[DFT-r2SCAN] intermetallic Sc2ZrRh4Zn in R-3m: electrons per atom (filled shells, Sc 3d) = 1.8, band centre from the Fermi level (filled shells, Sc 3d) = -2.84 eV, electrons per atom (filled shells, Zr 4d) = 2.9, band centre from the Fermi level (filled shells, Zr 4d) = -3.36 eV, electrons per atom (filled shells, Rh 4d) = 8.4, band centre from the Fermi level (filled shells, Rh 4d) = -3.01 eV
[DFT-r2SCAN] silver cadmium gallium fluoride (AgCdGaF6) in P-31c: electrons per atom (filled shells, Ga 4p) = 0.5, band centre from the valence band top (filled shells, Ga 4p) = -5.23 eV, electrons per atom (filled shells, F 2p) = 5.6, band centre from the valence band top (filled shells, F 2p) = -4.05 eV
[r2SCAN+rVV10] SnGe2Te3 in Immm: electrons per atom (filled shells, Te 5s) = 1.8, band centre from the Fermi level (filled shells, Te 5s) = -11.81 eV, electrons per atom (filled shells, Te 5p) = 4.2, band centre from the Fermi level (filled shells, Te 5p) = -3.40 eV
[DFT-r2SCAN] intermetallic Pd3AuGa in P-1: electrons per atom (filled shells, Pd 4d) = 9.4, band centre from the Fermi level (filled shells, Pd 4d) = -2.67 eV, electrons per atom (filled shells, Au 5d) = 9.7, band centre from the Fermi level (filled shells, Au 5d) = -4.34 eV, electrons per atom (filled shells, Ga 4s) = 1.2, band centre from the Fermi level (filled shells, Ga 4s) = -7.13 eV
[r2SCAN+rVV10] Mg2Te3 in C2/c: electrons per atom (filled shells, Te 5s) = 1.9, band centre from the valence band top (filled shells, Te 5s) = -10.65 eV, electrons per atom (filled shells, Te 5p) = 4.9, band centre from the valence band top (filled shells, Te 5p) = -2.21 eV
[DFT-r2SCAN] BaNi4Sb12 in Im-3: electrons per atom (filled shells, Ba 5p) = 6.0, band centre from the Fermi level (filled shells, Ba 5p) = -14.46 eV, electrons per atom (filled shells, Ni 3d) = 8.9, band centre from the Fermi level (filled shells, Ni 3d) = -2.40 eV, electrons per atom (filled shells, Sb 5s) = 1.8, band centre from the Fermi level (filled shells, Sb 5s) = -9.63 eV
[r2SCAN+U+rVV10] MnSeO4·5H2O in P-1: electrons per atom (filled shells, Mn 3d) = 5.1, band centre from the valence band top (filled shells, Mn 3d) = -2.03 eV, electrons per atom (filled shells, H 1s) = 0.4, band centre from the valence band top (filled shells, H 1s) = -8.22 eV, electrons per atom (filled shells, Se 4p) = 1.4, band centre from the valence band top (filled shells, Se 4p) = -6.93 eV
[DFT-r2SCAN] intermetallic PdCu3Al2 in Fddd: electrons per atom (filled shells, Pd 4d) = 9.4, band centre from the Fermi level (filled shells, Pd 4d) = -4.00 eV, electrons per atom (filled shells, Cu 3d) = 9.7, band centre from the Fermi level (filled shells, Cu 3d) = -3.39 eV, electrons per atom (filled shells, Al 3p) = 2.5, band centre from the Fermi level (filled shells, Al 3p) = -4.15 eV